Computed values

## AgO7ScV2 (space group C2)
r2SCAN-L results
calculated minimum direct band gap: 2.105 eV

## Cd2O8Zr3 (space group C2/m), under biaxial strain of +1.5% in the (010) plane
hybrid DFT (HSE06) results
V/N: 14.5 Å³/atom

## AlLuPt2 (space group Fm-3m)
BEEF-vdW results
calculated Eg: 0.00 eV

## FeIr4 (space group C2/m), under biaxial strain of -2% in the (001) plane
DFT (PBEsol) results
longest Fe bond length in the first coordination shell: 2.693 Å
lattice strain perpendicular to the (001) planes: 1.480 %